Calculated properties

Formula	Space group	Case	Functional	Density of states N(E) averaged over approximately E_F ± 0.2 eV [states/eV per atom]
Ag₄CuAl₃ (110) surface	#10	7.4 Å thick	r2SCAN+D4+SOC	0.326
LaGa2Si2	P-3m1	-	rev-vdW-DF2	0.400